| Crystal | System | Theory | Remark | Quadrupole coupling C_Q of ⁷¹Ga [MHz] | Field-gradient asymmetry η |
|---|---|---|---|---|---|
| am-Ga2O3 | Ga atom (bonded to 4 O at 1.84 to 1.89 Å), quenched, defect-free, sample ID 5 | DFT-r2SCAN | such values missed their lab check; a learned potential made the glass | -13.6 | 0.39 |